amorphous GaZnO_x (Ga/Zn = 1/1), O atom (bonded to 2 Ga and 1 Zn; 3.23 Å from the defect) at an O vacancy holding one H (charge -1; as H on metal; the missing O was bonded to 2 Ga and 1 Zn; nearest metals Ga at 1.9 Å, Zn at 2.1 Å, Ga at 2.6 Å, Zn at 3.0 Å and Zn at 3.1 Å); r²SCAN (remark: not checked against measurements; a learned potential made the glass; metals trap two of the electrons; without the cell's charged background, about 0.2 eV higher per unit of positive charge; with the core hole its sign may differ); initial-state O 1s core-level binding energy shift relative to the O average in the defect-free film: 0.12 eV; ΔEB(O 1s, initial state) with respect to the same site in the defect-free cell: -0.09 eV
4H-SiC [P63mc], B on C's site next to Si on C's site, in its lowest form at each charge; r²SCAN (remark: not checked against measurements); V_rel (q = 0): 19.5 Å3; dE_f/dε for biaxial strain in the (001) plane, tension positive, q = 0: -440 meV/%; strain derivative of the defect formation energy for uniaxial stress along [100] (tensile strain positive), charge state 0, minimum over defect orientations: -225 meV/%; dE_f/dε for uniaxial stress ∥ [100] (ε > 0 in tension, q = 0, max. over orientations): -87 meV/%
reaction N2H4* → 2 NH2* on Ru(10-15) precovered with 1.8 PhEt per nm², 1.69 nm² cell, PhEt: ethylbenzene; r²SCAN+rVV10//rev-vdW-DF2 (remark: not checked against measurements); reaction energy at infinite separation of the adsorbed species: -2.79 eV
amorphous InGaZnO4 of low density (4.75 g/cm³), O atom (neighbours Zn at 1.96 Å (which has 4 O), In at 2.28 Å (5 O), In at 2.30 Å (6 O), In at 2.31 Å (3 O); 3.04 Å from the defect) at an O vacancy with one H 3.0 Å away (charge -1; as H on metal; the missing O was bonded to 2 In and 1 Zn; the metals nearest to the vacant site are In at 1.4 Å, In at 2.4 Å, Zn at 2.6 Å, Ga at 3.1 Å and In at 3.7 Å); r²SCAN (remark: such values missed their lab check; a learned potential made the glass; metals trap two of the electrons, and in HSE06 such forms are almost never as stable as charge +1; the sign means little, as η is near 1); C_Q(¹⁷O): -2.09 MHz; asymmetry parameter of the nuclear quadrupole interaction: 0.84
F-43m CdTe host with aluminum incorporated at 3.12% of the cadmium lattice positions (4.5×10²⁰ cm⁻³), periodic dopant array, charge state q = 0, cell fixed to the undoped r2SCAN+rVV10 lattice, no SOC; HSE06 on r²SCAN geometries (remark: this method missed its lab check; the sampled k-points may miss some valleys); Fermi energy measured from the top of the valence band: 2.514 eV; upward shift of the absorption onset energy: 1.077 eV; electron optical effective mass: 0.347 m0; unscreened Drude plasma energy: 1.34 eV
periclase (MgO), complex formed by a hydrogen interstitial defect and magnesium-site titanium, charge 0, spin 1/2, about Cs symmetry, nucleus: O with 5 Mg at 2.00 to 2.25 Å, 1 H at 2.01 Å and 1 Ti at 2.18 Å, 2.18 Å from the atom with the most spin; r²SCAN on HSE06 geometries (remark: the sign means little, as η is near 1); ¹⁷O quadrupole coupling constant: -1.18 MHz
SnS-type monolayer of SiGeSe₂ (Si and Se above, Ge and Se below), in a form that is relaxed from a start with the two planes slid opposite ways, and the metals close together between the chalcogens, on the polar form's lattice; LDA (remark: not checked against measurements; the gap closes, so it's sensitive to the k-mesh); relative energy (polar phase set to zero): -226.38 meV per 4-atom cell
amorphous SiO2 with 4.1 F per nm², etch step (*O)SiF3 + F(g) → *O• + SiF4(g) (F• breaking the last Si-O back bond, from the Si side; once the site has reacted with 2 HF), at a site where one Si atom starts bonded to F at 1.56, F at 1.57, F at 1.57, O at 1.60 Å, 1.45 nm² cell; RPBE//r²SCAN+rVV10 (remark: r2SCAN+rVV10 missed its lab check on barriers; no saddle was found; one patch of a glass that a learned potential made; one site of one small amorphous model; semilocal DFT tends to lower or remove radicals' barriers; the surface is metastable, as it has a lower form); overall activation energy with desorption included, taken as the largest climb from any state to a later one: 0.00 eV
Cl elimination from adsorbed Nb(CH₃)₃Cl₂ to adsorbed Nb(CH₃)₃Cl on Si-terminated NbSi₂(10-12) already carrying 7.8 Cl/nm², simulation cell of 1.53 nm² in the surface plane; RPBE//rev-vdW-DF2 (remark: the layer has a lower arrangement that the search missed; the surface itself rearranges; the layer rearranges into a higher form than its reference, and a lower one may exist; it binds differently on the clean surface); change in transition-state energy from the clean surface, with both energies relative to the gas: 5.41 eV
bare TiN(100), surface Ti atom (bonded to 5 N, and to O of the adsorbate; 0.3 Å above the adsorbate-free surface's top heavy atom) beside intact adsorbed MoOCl4, coverage 0.86 per nm²; RPBE ΔSCF on r²SCAN+rVV10 geometries (remark: its lab check passed, but had no case like this; partly dissociated, with a bond stretched by over 18%; may be in another magnetic state; its calibration, in a metal, may not carry over; may include a change of magnetic state); Ti 2p3/2 core-level binding energy (CLBE, Fermi-level reference, aligned to one measured peak): 455.03 eV
the aqueous cleavage of the Si-Si bond of Si(OH)F-Si on an edge of a ten-atom cage cut from silicon and capped with H, as on a (100) face (a cluster model of silicon) by acid hydrolysis with H3O⁺, 3 further explicit waters, etchant at 1 mol/L, a second alternative to the lowest path found, direct path with no adduct; ωB97M-V/SMD//B3LYP-D4 (remark: this method missed its lab check; probably too high, as the hydronium must stay beside the bond); Gibbs free energy barrier at 25 °C (largest rise from the reactants or any preceding minimum): 125.8 kJ mol⁻¹
amorphous In-Ga-Zn oxide (In:Ga:Zn = 2:3:1), O atom (neighbours Ga at 1.80 Å (which has 5 O), In at 2.03 Å (6 O), In at 2.11 Å (6 O); 3.92 Å from the defect) at an O vacancy (charge 0; the missing O was bonded to 1 In, 1 Ga and 2 Zn; nearest metals Ga at 1.3 Å, Zn at 1.8 Å, Zn at 1.9 Å, In at 2.4 Å and In at 3.3 Å); r²SCAN with half a core hole (remark: such values missed their lab check; a learned potential made the glass); oxygen K-edge absorption threshold shift ΔE relative to the same atom in the absence of the defect: -0.42 eV; centre-of-gravity shift of the O K-edge absorption spectrum with respect to the same atom in the defect-free cell: -0.20 eV
2H-MoTe2 [P63/mmc], Au on Mo's site; r²SCAN+rVV10 with HSE06 band edges (remark: a further charge may be stable); maximum stable charge state: 1 e; lowest charge state that is stable: -1 e
TaF₅* → TaF₄* + F* over Al-terminated Al₃Ta(110) in the presence of 2.9 C₂H₅ per nm², simulation cell of 1.4 nm² in the surface plane; harmonic transition-state theory on rev-vdW-DF2 (remark: this method missed its lab check on clean surfaces' barriers); log10 of the rate constant of the forward reaction in s⁻¹ at 200 °C: 12.0; log10 of the rate constant of the forward reaction in s⁻¹ at 300 °C: 12.2; log10 of the rate constant of the forward reaction in s⁻¹ at 400 °C: 12.2; log10 of the reverse rate constant in s⁻¹ at 300 °C, per site at unit coverages: 10.4; log10 of the reactive sticking probability at 300 °C, assuming no blocking by the layer: 0.0
m-ZrO₂, complex formed by oxygen-site fluorine and oxygen-site chlorine, charge +1, spin 1/2, on the O site with 3 Zr at a mean 2.09 Å and the O site with 3 Zr at a mean 2.09 Å, about C1 symmetry, nucleus: Zr with 5 O at 2.11 to 2.21 Å, 1 F at 2.30 Å and 1 Cl at 2.45 Å, with the most spin; DD-PBE0 on HSE06 geometries (remark: hardly checked against measurements for such a metal; much of the isotropic part may be the PAW potential's error; the isotropic part is numerically unsure by about 3 MHz; the orbital term is left out, and may be large; the isotropic part lacks core polarization); a_iso(⁹¹Zr): 94.0 MHz
reaction Rh(CH2CHCHCH2)(Cp)* → Rh(CH2CHCHCH)(Cp)* + H* on Rh(111) precovered with 5.7 NH per nm², simulation cell of 1.57 nm² in the surface plane; rev-vdW-DF2 (remark: this method missed its lab check on clean surfaces' barriers; it binds differently on the clean surface); change in transition-state energy from the clean surface, with both energies relative to the gas: 2.02 eV
ZrSi₂ [Cmcm], rhodium diffusion via vacancies, on Si's site, paired with a Si vacancy, axes c < a < b; r²SCAN (remark: this method missed its lab check); Ea for diffusion at constant cv: 1.74 eV
nitrided SiO₂/Si(001), O atom (bonded to 2 Si at 1.61 to 1.65 Å with an angle of 148°; 1.9 Å from the defect's centre; 0.3 Å into the amorphous SiO2 from the interface) at a regular Si-Si bond with added H and OH (charge 0; 1.0 Å into the Si from the interface) in a stack; PBEsol ΔSCF on HSE06 geometries (remark: atoms' shifts narrowly missed their lab check; one small model of the interface); O 1s BE shift (reference: mean peak position inside the amorphous SiO₂, defect absent): -0.64 eV; O 1s binding energy shift due to initial-state effects, relative to the line averaged over the interior of the amorphous SiO₂ before the defect is introduced: 0.21 eV; core-hole relaxation contribution to the O 1s chemical shift vs. the defect-free a-SiO₂ interior average: -0.85 eV
bare (111)-oriented palladium surface, W atom (in F5W; bonded to 5 F, and to 3 Pd of the surface) of the adsorbed product of the step WF6 → WF5* + F*, coverage 0.95 × 10¹⁴ cm⁻²; r²SCAN ΔSCF on r²SCAN+rVV10 geometries (remark: not checked against measurements; the product may have lower forms; less sure for a transition metal in a compound); work-function-corrected W 4f7/2 binding energy shift vs. W with 6 bonded F neighbours in WF₆ vapour (Φ of the adsorbate-free surface added): -6.28 eV; tungsten 4f7/2 chemical shift (initial-state part, relative to tungsten bonded to 6 F in WF₆ vapour, after adding the work function of the surface without adsorbates): -2.13 eV; final-state (FS) term of the W 4f7/2 CLS (ref. W bound to 6 F in WF₆ gas, adsorbate-free surface WF added): -4.15 eV
gas-phase dissociation YCl3(NMe3)⁺ (in loosely held pieces) → YCl3⁺ + NMe3; ωB97M-V//ωB97X-D3(BJ) (remark: not checked against measurements); dissociation energy (T = 0 K): 3.36 eV
aqueous cleavage of the Sn-O bond of Sn(CH3)2(OH)-OSn(OH)2CH3 (a cluster model of a tin-oxo resist) by HF with H3O⁺, via initial addition of the incoming ligand to the metal, 1 M etchant as a preformed complex, 3 added explicit waters; ωB97M-V/SMD//B3LYP-D4 (remark: this method missed its lab check; a lower path may exist; the metal has fewer neighbors than in many solids, so may react far more easily than its film; the metal may hold too few waters; ωB97M-V's barriers on metals are below measured ones; forms with a further bridge, which can be much lower, were left out); Gibbs free energy barrier at 25 °C (largest rise from the reactants or any preceding minimum): 31.7 kJ mol⁻¹; common logarithm of the transition-state theory (TST) rate per bond per second with 1 molar pre-associated etchant at 25 °C: 7.2
the reaction Ir(C2H4)2(Cp)* → Ir(C2H4)(Cp)* + C2H4* on Ir(111) precovered with 3.7 NH per nm², 1.61 nm² cell; rev-vdW-DF2 (remark: this method missed its lab check on clean surfaces' barriers; the layer has a lower arrangement that the search missed; the search may have missed a lower arrangement of the layer; a lower path, on which other bonds change too, may exist; DFT didn't follow the whole path; it binds differently on the clean surface; the clean surface's value is doubtful); change in transition-state energy from the clean surface, with both energies relative to the gas: 0.83 eV
gaseous TiOI, name: iodooxotitanium; binary-encounter-Bethe (BEB) theory on G0W0 levels//ωB97X-D3(BJ) (remark: not checked against measurements); total cross section for ionization by electron impact at 70 eV: 11.1 Å²; total cross section for ionization by electron impact at 100 eV: 10.6 Å²; total cross section for ionization by electron impact at 200 eV: 8.28 Å²; total cross section for ionization by electron impact at 500 eV: 4.84 Å²; total cross section for ionization by electron impact at 1000 eV: 2.94 Å²
the reaction Ru(tmm)(CO)3* → Ru(CO)3* + tmm* on Al-terminated RuAl(100) precovered with 3.1 CH3CH(CH2)CH3 per nm², 1.61 nm² cell, tmm: trimethylenemethane; harmonic transition-state theory on rev-vdW-DF2 (remark: this method missed its lab check on clean surfaces' barriers; only an estimate, as no saddle converged; may be too fast, as any rise to the separated fragments isn't counted); log10 of the rate constant of the forward reaction in s⁻¹ at 200 °C: -17.2; log10 of the rate constant of the forward reaction in s⁻¹ at 300 °C: -12.0; log10 of the rate constant of the forward reaction in s⁻¹ at 400 °C: -8.3; log10 of the reactive sticking probability at 300 °C, assuming no blocking by the layer: -21.8
hydroxyl-terminated wurtzite ZnO(0001) with bridging OH at a surface density of 5.6 nm⁻², surface Zn atom (bonded to 3 O, and to O of the adsorbate; 1.4 Å below the adsorbate-free surface's top heavy atom) beside the adsorbed product of the step O-GaMe2* + H2O → O-GaMe(OH)* + CH4 (earlier: GaMe3 binds at O-H and loses Me as CH4), coverage 0.92 × 10¹⁴ cm⁻²; PBEsol ΔSCF on r²SCAN+rVV10 geometries (remark: its lab check passed, but had no case like this; the slab has an unscreened polarization field; the slab's own field lowers the top's lines by roughly 0.2 eV against the substrate's; its calibration, in a metal, may not carry over; the product may have lower forms); Zn 2p3/2 binding energy (referenced to the vacuum level of the adsorbate-free surface, calibrated to one measured line): 1024.01 eV
monoclinic HfO2 [P21/c], Al on Hf's site next to Ta on Hf's site, in its lowest form at each charge; HSE06 (remark: not checked against measurements); V_rel (q = 0): -8.4 Å3; dE_f/dε for biaxial strain in the (001) plane, tension positive, q = 0: 250 meV/%; slope of defect formation energy vs. axial tensile strain, uniaxial stress in the [100] direction, q = 0: 61 meV/%
an O vacancy with added S near the interface of SiO2 on Si0.5Ge0.5(001) strained to Si, 0.3 Å into the Si0.5Ge0.5 from interface 1; HISS (remark: one site in one model; not checked against measurements); passivation reaction energy (negative if exothermic) exchanging atoms with orthorhombic S8 (Fermi level at mid-gap of Si0.5Ge0.5): -2.20 eV; passivation reaction energy (negative if exothermic) from H2S, releasing H2 (Fermi level at mid-gap of Si0.5Ge0.5): -1.70 eV
amorphous InGaZnO_x (In/Ga/Zn molar ratio 1/4/1), Ga atom (bonded to 5 O; 3.37 Å from the defect) at an O vacancy holding one H (charge -1; as H on metal; the missing O was bonded to 1 In and 2 Ga; nearest metals In at 1.8 Å, Ga at 1.8 Å, Ga at 2.4 Å, Ga at 3.2 Å and Ga at 3.3 Å); LAK on r²SCAN geometries (remark: such values missed their lab check; a learned potential made the glass; metals trap two of the electrons, and in HSE06 such forms are almost never as stable as charge +1; the sign means little, as η is near 1); ⁷¹Ga C_Q: 18.4 MHz
amorphous InGaZnO_x (In/Ga/Zn molar ratio 4/1/1), 12 non-hydroxyl O atoms (those within 4 Å of the defect) at interstitial H (charge +1; as a hydroxyl; nearest metals In at 2.4 Å, In at 2.6 Å, In at 2.7 Å, Ga at 2.8 Å and Ga at 2.8 Å); r²SCAN (remark: not checked against measurements; a learned potential made the glass; includes a lasting rearrangement of the glass; without the cell's charged background, about 0.2 eV higher per unit of positive charge); average initial-state O 1s BE shift vs. the same atoms in the defect-free cell: 0.03 eV
reaction AlCpCl2* → AlCpCl* + Cl* on Al-terminated D023-ZrAl3(110); harmonic transition-state theory on rev-vdW-DF2 (remark: this method missed its lab check on barriers); log10 of the rate constant of the forward reaction in s⁻¹ at 200 °C: 12.0; log10 of the rate constant of the forward reaction in s⁻¹ at 300 °C: 12.1; log10 of the rate constant of the forward reaction in s⁻¹ at 400 °C: 12.2; log10 of the reverse rate constant in s⁻¹ at 300 °C, per site at unit coverages: 11.5; log10 of the probability of reaction per surface impingement from the gas at 300 °C: 0.0
amorphous In-Ga oxide (In:Ga = 1:5), Ga atom (bonded to 5 O; 3.78 Å from the defect) at an O vacancy (charge 0; the missing O was bonded to 1 In and 2 Ga; nearest metals In at 1.4 Å, Ga at 1.5 Å, Ga at 2.5 Å, In at 3.4 Å and Ga at 3.6 Å); r²SCAN (remark: not checked against measurements; a learned potential made the glass; with the core hole its sign may differ); initial-state Ga 1s core-level binding energy shift relative to the Ga average in the defect-free film: -0.06 eV; ΔEB(Ga 1s, initial state) with respect to the same site in the defect-free cell: -0.12 eV
amorphous In-Ga-Zn oxide (In:Ga:Zn = 3:2:1), In atom (bonded to 6 O; 3.62 Å from the defect) (the lower in coupling of 2 such) at an O vacancy (charge 0; the missing O was bonded to 2 In and 1 Ga; nearest metals In at 1.7 Å, In at 1.9 Å, Ga at 2.6 Å, Ga at 3.1 Å and Ga at 3.4 Å); r²SCAN (remark: such values missed their lab check, which had only other elements; a learned potential made the glass); ¹¹⁵In nuclear quadrupole coupling constant (C_Q): -324 MHz; asymmetry parameter of the nuclear quadrupole interaction: 0.54